{"formula": "bilayer-stepped 4H-SiC(0001), otherwise H-saturated", "case": "reaction H(g) + CH3* → CH4(g) (abstraction by a radical) at a surface C atom at a step's edge, H adsorbed on a neighbouring C atom, 2.62 nm² slab cell", "xc": "ωB97M-V//r²SCAN+rVV10", "remark": "not checked against measurements", "adsorption energy before reaction (negative if bound) [eV]": 0.09, "reaction energy (from the separated reactants to the adsorbed products, before desorption) [eV]": -1.40, "desorption energy of the gaseous product [eV]": 0.17}